First-principles data

## the gas-phase reaction GaMe2Br → GaMe2 + Br
a collision-limit estimate on PBE0-D3(BJ) results
remark: not checked against measurements
log10 of the upper limit to the high-pressure-limit rate constant (s⁻¹) at 200 °C: -27.1
log10 of the upper limit to the high-pressure-limit rate constant (s⁻¹) at 300 °C: -19.5
log10 of the upper limit to the high-pressure-limit rate constant (s⁻¹) at 400 °C: -14.1

## gas-phase reaction CH3CH2C(O)CHCHCCH → CHCCHCHCO + C2H5
ωB97M(2)//PBE0-D3(BJ) results
ΔH_rxn at 298 K: 325.0 kJ/mol

## α-cristobalite SiO2(101) with 4.9 single silanols per nm², reaction O-SiMe3* + NH3 → O-H* + SiMe3(NH2) (inhibitor's displacement; following O-H* + SiMe3(NMe2) → O-SiMe3* + HNMe2; the grafted Si is bonded to one O of the surface), 1.63 nm² cell
transition-state theory on ωB97M-V//r2SCAN+rVV10 results
remark: not checked against measurements; a higher saddle may lie on the way
lg(r/s⁻¹) per free surface site, gas → TS, 1 Torr, 100 °C: -14.1
lg(r/s⁻¹) per free surface site, gas → TS, 1 Torr, 200 °C: -10.8
lg(r/s⁻¹) per free surface site, gas → TS, 1 Torr, 300 °C: -8.7
lg(r/s⁻¹) per free surface site, gas → TS, 1 Torr, 400 °C: -7.2
log10 k (s⁻¹) for barrier crossing from the adsorbed state, 100 °C: -11.4
log10 k (s⁻¹) for barrier crossing from the adsorbed state, 200 °C: -6.5

## amorphous In-Ga-O with In:Ga = 3:1, In atom (neighbours O at 2.12, 2.12, 2.13 and 2.18 Å; H at 1.80 Å; nearest metal Ga at 3.12 Å; 1.8 Å from the defect) at interstitial H (charge -1; as H on metal; nearest metals In at 1.8 Å, In at 2.0 Å, Ga at 2.8 Å, In at 3.0 Å and Ga at 3.1 Å)
HSE06 on r2SCAN geometries results
remark: such values missed their lab check, which had only other elements; a learned potential made the glass; usually not the lowest form at this charge
C_Q (e²qQ/h) of ¹¹⁵In: 257 MHz
quadrupole asymmetry parameter η: 0.81

## InGaZnO4 (P2/m), Co migration by the interstitial mechanism, with its cations ordered, path: the lowest for long-range travel along one line, charge +2
HSE06 hybrid DFT results
remark: a rival form or path lies close; the supercell may bias an open shell's anisotropy; not checked against measurements
lowest eigenvalue of the saddle-point elastic dipole tensor relative to the orientation-averaged ground state (positive for lattice expansion): -5.4 eV
second-largest eigenvalue of the migration dipole tensor P_sad − ⟨Pgs⟩, ground state averaged over its orientations, positive sign for dilation: -0.7 eV
highest principal value of the activation elastic dipole tensor (saddle point minus orientation-averaged ground state, positive for expansion): 5.0 eV

## Cu20Si80 with an amorphous structure, melt-quenched
GGA-PBEsol results
remark: not fully relaxed; a learned potential made the glass
D(EF): 0.19 states/(eV atom)

## aqueous conversion of [Cd(H2O)7]²⁺ (capped trigonal prismatic, singlet) to [Cd(H2O)6]²⁺ (octahedral, singlet), balanced by liquid water
PBE0-D3(BJ)/SMD//B3LYP-D4 with no outer waters results
remark: not checked against measurements
standard Gibbs energy change (ΔG°, 25 °C): -9.8 kJ/mol

## dissociation of SiH2OCH(CH2N(CH3)2)(CH3)* into SiHOCH(CH2N(CH3)2)(CH3)* and H* on Ni-terminated δ-Ni2Si(100) (cell axes b < a < c)
RPBE//rev-vdW-DF2 results
activation barrier relative to the adsorbed reactant: 0.43 eV

## TiO2 in the rutile structure with Ti partially replaced by Y and Mo (2 and 1, respectively, in 8 formula units), lowest arrangement found, stress-free, space group Imm2, the ideal rutile cell's axes a ≤ b, single domain at 0 K and fixed strain
DFT-LDA results
remark: the same calculation in r2SCAN+rVV10 missed its lab check; the cell is polar, so this may be a frozen ferroelectric's response; undoped rutile TiO2 comes out much too soft
mean static dielectric constant ε0: 38.6
zero-frequency relative permittivity along a: 38.4
static κ along the b axis: 38.4
c-axis static dielectric constant: 39.0

## hydrogen interstitial (H_i) in amorphous Ga2O3, Fermi level at the conduction band minimum, against ½H2
HSE06 hybrid DFT results
remark: a learned potential made the glass; not checked against measurements
standard deviation of the site-dependent formation energy for the charge state q = +1: 0.19 eV
standard deviation of the site-dependent formation energy for the charge state q = -1: 0.35 eV
site-to-site spread (1σ) in the formation energy of the -1 state with only the hydride counted for the -1 state: 0.37 eV

## interstitial F at the Σ5 (210)[001] STGB in L1_2-ordered Al3Sc, one solute atom per 1.12 nm²
r2SCAN meta-GGA results
remark: not checked against measurements
E_seg,min (bulk interstitial reference in Al3Sc, negative = bound): -1.07 eV

## gas-phase dissociation Cu(NEtMe)⁻ → Cu⁻ + NEtMe
ωB97M-V//ωB97X-D3(BJ) results
remark: not checked against measurements
ΔE of dissociation at 0 K: 1.59 eV

## vacancy-compensated Sr-doped Pca2₁ ZrO2, Sr on 3.12% of cation sites and vacancies on 1.56% of O sites, (001) film at -3% biaxial strain, one quasi-random Zr31SrO63 cell, single domain, axis 1 the long one and 3 along the polarization as counted from fluorite
r2SCAN meta-GGA results
remark: not checked against measurements; functionals disagree widely
effective thin-film piezoelectric coefficient d33,f (substrate-clamped, along the surface normal): -1.14 pm/V

## amorphous 2:2:1 indium-gallium-zinc oxide, defect-free
r2SCAN with semicore states results
remark: such values missed their lab check, which had only other elements; a learned potential made the glass
ensemble average of the mean ¹¹⁵In C_Q magnitude over 8 quenched structures: 227 MHz
average absolute indium-115 quadrupole coupling constant C_Q (smallest of 8 quenched samples): 208 MHz
mean absolute C_Q(¹¹⁵In), max. of 8 quenched samples: 248 MHz
scatter (1σ) of the mean size of the quadrupole coupling C_Q of ¹¹⁵In (over 8 quenched samples): 13 MHz

## amorphous In-Zn oxide (In:Zn = 1:1), O atom (bonded to 2 In and 2 Zn; to 3 In and 1 Zn without the defect; 2.37 Å from the defect) at an O vacancy holding one H (charge +1; as H on metal; the missing O was bonded to 1 In and 3 Zn; nearest metals Zn at 1.9 Å, Zn at 2.0 Å, Zn at 2.1 Å, Zn at 2.7 Å and In at 3.0 Å)
LAK on r2SCAN geometries results
remark: such values missed their lab check; a learned potential made the glass; includes a lasting rearrangement of the glass
NQCC C_Q for ¹⁷O: -2.00 MHz

## freestanding 1T-PtSe2 monolayer with one Al adatom
rev-vdW-DF2 results
remark: the same atoms are lower as another defect; such values missed their lab check
charge-state transition level (+/2+) referenced to the VBM: -0.82 eV
charge-state transition level (+/2+) under the CBM: 2.13 eV
(+2/+1) charge transition level relative to the vacuum level: -6.68 eV